antiperovskite Mn3GaC (space group Pm-3m), no spin | BLYP (remark: doubtful: it includes the strain energy of another functional's geometry) | ΔE vs. FM start 179.7 meV per Mn atom